underdense amorphous InGaZnO4 of density 5.24 g/cm³, O atom (bonded to 1 In, 1 Ga and 1 Zn; 3.56 Å from the defect) at an O vacancy (charge 0; the missing O was bonded to 1 Ga and 3 Zn; nearest metals Ga at 1.6 Å, Zn at 1.7 Å, Zn at 2.5 Å, Zn at 2.6 Å and Zn at 3.7 Å) | HSE06 on r²SCAN geometries (remark: such values missed their lab check; a learned potential made the glass) | ¹⁷O NMR quadrupolar coupling parameter C_Q 5.01 MHz
H-terminated Ge(110) (one H per surface Ge atom), etch step (*Ge)(*GeH)2GeH + HF(g) + H2O(g) → (*Ge)(*GeH)2GeF + H2(g) + H2O(g) (HF replacing H, with H2O as the proton's relay), 1.36 nm² surface cell | r²SCAN+rVV10 | Ge-F distance at the transition state (a bond that the reaction forms) 2.04 Å | O-H distance at the transition state (a bond that the reaction forms) 1.03 Å | H-H distance at the transition state (a bond that the reaction forms) 0.98 Å | scissile F–H bond length in the transition structure 1.44 Å | scissile O–H bond length in the transition structure 1.25 Å | scissile Ge–H bond length in the transition structure 1.78 Å
C6H8NO6⁻ in aqueous solution, singlet, protonated at amine N and carboxyl O; ligand, in any protonation state: nitrilotriacetate | B3LYP-D4/C-PCM with 12 explicit outer waters | mean number of solute–H···OH₂ hydrogen bonds to the outer waters 1 | average number of HBs accepted from the outer solvating waters 8
hydroxylated monoclinic ZrO2(-111), with 4.5 bridging OH per nm², reaction O-H* + Hf(OtBu)4 → O-Hf(OtBu)3* + tBuOH (Hf(OtBu)4 = tetrakis(tert-butoxo)hafnium), 1.33 nm² cell | r²SCAN+rVV10 (remark: not checked against measurements) | reaction energy before product desorption, relative to the separated reactants -2.15 eV | reaction energy from the separated reactants to the separated products -1.58 eV | annealed-surface reaction energy, separated reactants to separated products -1.80 eV | product desorption energy 0.57 eV
amorphous InGaO_x (In/Ga = 3/1), In atom (neighbours O at 2.11, 2.11, 2.17, 2.17 and 2.24 Å; nearest metal In at 3.09 Å; 2.2 Å from the defect) at an O vacancy (charge +1; the missing O was bonded to 4 In; nearest metals In at 2.0 Å, In at 2.2 Å, In at 2.3 Å, In at 3.0 Å and Ga at 3.2 Å) | HSE06 on r²SCAN geometries (remark: not checked against measurements; a learned potential made the glass; it may ionize in a larger cell; this method's Ga and In couplings were 30 to 70% too small in two measured radicals; the isotropic part lacks core polarization; this form is never the stable one in HSE06) | a_iso(¹¹⁵In) 423 MHz | ¹¹⁵In hyperfine coupling tensor principal component (smallest in magnitude) 408 MHz | A_mid(¹¹⁵In) (hyperfine principal value of intermediate magnitude) 409 MHz | strongest principal hyperfine coupling to the indium-115 nucleus 453 MHz
the aqueous oxidation of the Si-Si bond of Si(OH)2F-SiH3 (a cluster model of silicon) by peracetic acid, 3 further explicit waters, etchant at 1 mol/L, multistep oxidation | r²SCAN-D4/SMD//B3LYP-D4 (remark: this method missed its lab check) | ΔG‡(25 °C, largest rise from reactants or any earlier minimum) 36.1 kJ mol⁻¹ | log10 of the reaction rate per bond in 1/s from the Eyring equation at 25 °C with 1 M etchant 6.5
indium-doped wurtzite GaN (8.33% of cation sites), 0 GPa, one Ga44In4N48 quasirandom supercell, lowest of the unconstrained ferroelectric switching paths found, 48 formula units | r²SCAN (remark: not checked against measurements) | ferroelectric switching barrier 113.1 meV per formula unit
ordered Hf0.5Zr0.5O2 [Pc, no. 7], vacancy–F defect pair (V_O–F_O), chemically ordered alloy, most stable configuration at every charge state | HSE06 (remark: the supercell may bias an open shell's anisotropy; not checked against measurements) | (+1/0) charge transition level above the VBM at -1.5% hydrostatic volume change 4.980 eV | (+1/0) charge transition level above the VBM at +1.5% hydrostatic volume change 4.931 eV | defect level E(+1/0) − Ev, (001) biaxial strain of -2% 4.946 eV | defect level E(+1/0) − Ev, (001) biaxial strain of +2% 4.969 eV | CTL (+1/0) referenced to the valence band edge at -1% strain, uniaxial loading along [100] 4.919 eV | CTL (+1/0) referenced to the valence band edge at +1% strain, uniaxial loading along [100] 4.983 eV